- BaAl2Se2Te2 in Cccm: rev-vdW-DF2 mh* (harmonic average over directions) 0.667 m₀
- KHClI in Pm: r2SCAN+SOC (remark: doubtful) mh* (harmonic average over directions) 1.344 m₀
- ordered Cd0.2Hg0.4Zn0.4Te in R3m: MGGAC mh* (harmonic average over directions) 0.245 m₀
- CsMg4As3 in P4/mmm: DFT-PBEsol mh* (harmonic average over directions) 1.040 m₀, arithmetic mean of the Voigt and Reuss shear moduli 19.17 GPa, Young's modulus (Voigt–Reuss–Hill average) 46.98 GPa, elastic modulus C11 78.60 GPa, elastic modulus C12 14.21 GPa
- Rb2LuScS4 in P-3m1: r2SCAN+D3(BJ) mh* (harmonic average over directions) 0.622 m₀
- BAl4As4Sb in Imm2: DFT (r2SCAN) (remark: doubtful) mh* (harmonic average over directions) 0.366 m₀
- In2Ga3AlN6 in P3m1: DFT (r2SCAN) mh* (harmonic average over directions) 0.567 m₀
- Na2AgF3 in Immm: DFT (r2SCAN) mh* (harmonic average over directions) 2.013 m₀